Crystal & Functional & Remark & Work of separation [J/m²] & Work of adhesion (at most twice the metal's surface energy) [J/m²] & Contact angle [degrees] \\
\hline
CoAl(110)/LaScO3(001) (orthorhombic perovskite structure) interface & r2SCAN+rVV10 & this method failed a lab check: a work of adhesion's change between two substrates & 1.63 & 1.63 & 113 \\